DFT results

r²SCAN predicts that an O atom (neighbours Zn at 1.94 Å (which has 4 O), Zn at 1.94 Å (4 O), Zn at 2.02 Å (4 O), In at 2.22 Å (4 O); 2.97 Å from the defect) at an O vacancy (charge +1; the missing O was bonded to 1 In and 3 Zn; nearest metals In at 1.8 Å, Zn at 2.2 Å, Zn at 2.4 Å, Zn at 2.5 Å and Ga at 3.5 Å) in a-InGaZnO$_{4}$ (cooling rate 270 K/ps) (remark: not checked against measurements; a learned potential made the glass; it may ionize in a larger cell; this form is never the stable one in HSE06) has a ¹⁷O a$_{iso}$ of -93.0 MHz, a smallest-magnitude principal value of the ¹⁷O hyperfine tensor of -76.0 MHz, a principal value of A(¹⁷O) with the second-largest magnitude of -76.0 MHz and a ¹⁷O hyperfine coupling A$_{zz}$ (largest-magnitude principal value) of -126 MHz.